crystal  case  method  remark  result
fluorinated m-HfO₂(-111) (18.3 F/nm²) with adsorbed HF  intact molecule, surface coverage 0.76 nm^-2  HSE06-D3//r²SCAN+rVV10  not checked against measurements; the surface is metastable, as it has a lower form; a bond of the surface opens  binding energy to the surface (negative if bound) -0.71 eV
CH₃CH₂CH₂ on Mo(111)  -  r²SCAN+rVV10//rev-vdW-DF2  the same calculation in rev-vdW-DF2 missed its lab check  energy of formation from CH₄(g) and H₂(g) 1.17 eV